Compound & Symmetry & Case & Functional & Result & experimental value \\
\hline
C1 Fe2 Ge1 Y1 & Cmcm & - & r2SCAN & ρ_calc 6.67 g/cm³; ΔE vs. competing phases 33 meV per atom; energy of cohesion 5.36 eV per atom; Fermi-level density of states 0.26 per eV per atom & - \\
Hg1 S4 Tl2 & I4̄ & - & r2SCAN+rVV10 & ρ_calc 6.69 g/cm³; ΔE vs. competing phases 77 meV per atom; energy of cohesion 2.70 eV per atom & - \\
Ca1 Pb2 Po2 Sn1 Te2 & Pmmm & - & r2SCAN+rVV10 & ρ_calc 7.56 g/cm³; ΔE vs. competing phases 27 meV per atom; energy of cohesion 3.42 eV per atom; Fermi-level density of states 0.00 per eV per atom & - \\
CrGe3 & Pmma & - & r2SCAN & ρ_calc 5.60 g/cm³; energy of cohesion 3.68 eV per atom; Fermi-level density of states 0.186 per eV per atom & - \\
N3 Nd2 Zr3 & P2₁/c & - & r2SCAN & ρ_calc 7.21 g/cm³; ΔE vs. competing phases 53 meV per atom; Fermi-level density of states 0.57 per eV per atom & - \\
BaLaYHfO6 & P21 & - & r2SCAN & ρ_calc 7.11 g/cm³; ΔE vs. competing phases 22 meV per atom; energy of cohesion 7.04 eV per atom & - \\
Ca3 O5 Ti1 & R3̄m & - & r2SCAN & ρ_calc 3.15 g/cm³; ΔE vs. competing phases 42 meV per atom; energy of cohesion 6.10 eV per atom & - \\
magnesium metagermanate & P1̄ & NM calculation & r2SCAN & ρ_calc 3.83 g/cm³; energy of cohesion 4.97 eV per atom & MgGeO3 (ilmenite, R-3): density = 4.97 g/cm³ \\
Na2FeAlMo2O10 & P-1 & - & r2SCAN+U & ρ_calc 4.47 g/cm³; ΔE vs. competing phases 90 meV per atom & - \\
O6 Si1 Ti2 & P3̄1m & - & r2SCAN & ρ_calc 4.42 g/cm³; ΔE vs. competing phases 254 meV per atom; energy of cohesion 6.42 eV per atom & - \\
Co1 Ga1 Se3 & Cmc2₁ & - & r2SCAN+rVV10 & ρ_calc 5.74 g/cm³; ΔE vs. competing phases 44 meV per atom; energy of cohesion 3.71 eV per atom & - \\
thulium(III) sulfide & P6₃/mcm & - & r2SCAN & ρ_calc 5.34 g/cm³; ΔE vs. competing phases 114 meV per atom & Tm2S3 (new type): density = 6.06 g/cm³ (phase obtained by shock compression) \\
C3 Mo2 W1 & P6̄2m & - & r2SCAN & ρ_calc 10.99 g/cm³; ΔE vs. competing phases 1 meV per atom; energy of cohesion 7.18 eV per atom; Fermi-level density of states 0.18 per eV per atom & - \\
Cu2Ta2Se5 & P2 & - & r2SCAN+rVV10 & ρ_calc 7.20 g/cm³; ΔE vs. competing phases 44 meV per atom; energy of cohesion 4.95 eV per atom; Fermi-level density of states 0.13 per eV per atom & - \\
C1 Co1 Mg1 & P4/nmm & - & PBEsol & ρ_calc 4.37 g/cm³; Fermi-level density of states 0.29 per eV per atom & - \\
O7 Pb3 Ti2 & I4/mmm & - & r2SCAN & ρ_calc 8.63 g/cm³; ΔE vs. competing phases 67 meV per atom; energy of cohesion 5.40 eV per atom & - \\
FGT & P6₃/mmc & - & r2SCAN+rVV10 & ρ_calc 7.05 g/cm³; ΔE vs. competing phases 18 meV per atom; energy of cohesion 4.05 eV per atom; Fermi-level density of states 0.38 per eV per atom & density = 7.3 g/cm³ (hexagonal, calculated from X-ray cell) \\
chromium(II) sulfide & P6₃/mmc & - & r2SCAN & ρ_calc 4.37 g/cm³; ΔE vs. competing phases 27 meV per atom; energy of cohesion 4.09 eV per atom; Fermi-level density of states 0.41 per eV per atom & density = 4.85 g/cm³ (hexagonal); CrS (phase not stated): cohesive energy = 824 kJ/mol (heats of formation) \\
Ca2 P1 Y1 & P4/nmm & - & r2SCAN & ρ_calc 2.50 g/cm³; ΔE vs. competing phases 3 meV per atom; energy of cohesion 3.85 eV per atom; Fermi-level density of states 0.64 per eV per atom & - \\
ZrTi2O5 & C2/c & - & r2SCAN+U & ρ_calc 4.66 g/cm³; ΔE vs. competing phases 50 meV per atom & - \\
Li5Cd4Al2VS12 & P2 & - & r2SCAN & ρ_calc 3.09 g/cm³; ΔE vs. competing phases 25 meV per atom; energy of cohesion 3.63 eV per atom & - \\
Ba2 S5 Y2 & P2₁/m & - & r2SCAN & ρ_calc 4.13 g/cm³; ΔE vs. competing phases 44 meV per atom; energy of cohesion 5.44 eV per atom & - \\
C1 Sb3 Zr5 & P6₃/mcm & - & r2SCAN & ρ_calc 7.70 g/cm³; ΔE vs. competing phases -11 meV per atom; energy of cohesion 5.74 eV per atom; Fermi-level density of states 0.69 per eV per atom & - \\
Mo1 N2 Sn1 & P6̄m2 & - & r2SCAN+rVV10 & ρ_calc 7.95 g/cm³; ΔE vs. competing phases 46 meV per atom; energy of cohesion 5.09 eV per atom; Fermi-level density of states 0.19 per eV per atom & - \\